Simulation summary

Crystal; System; Theory; Remark; Mean length of the S-Si bonds to the surface [Å]; Mean Bader charge of a molecule's largest adsorbed fragment [e]; Change in the cell's dipole moment from the uninhibited surface (positive if its positive end points outward) [e Å]
silicon (100) surface, 2×1 dimer reconstruction, with one chlorine atom on each dimer atom; inhibitor layer of butanethiol (bound by BuSH + Cl* → C4H9S* + HCl), 1.18 nm² supercell, coverage of 0.8 molecules/nm²; r2SCAN+rVV10; this layer may not form; 2.11; -0.62; 0.31